According to rVV10, alpha-arsenic selenide (-1% [001] uniaxial strain) (remark: without LO-TO splitting) has a highest phonon wavenumber at q = 0 (without LO–TO splitting) of 257 cm⁻¹.
According to LDA, Cs2HgBr (Cmcm) has a mean atomic volume of 45.4 Å³ per atom.
At the PET-OMat-S (machine-learned potential) level, tetragonal SrTiNiAs2 (I-4m2, No. 119) shows a lowest optical-branch frequency at the BZ center (negative for an imaginary mode) of 92.83 cm⁻¹.
According to r²SCAN, Hf2RuPd (Fm-3m) has a lowest optical-branch frequency at the BZ center (negative for an imaginary mode) of 112.9 cm⁻¹.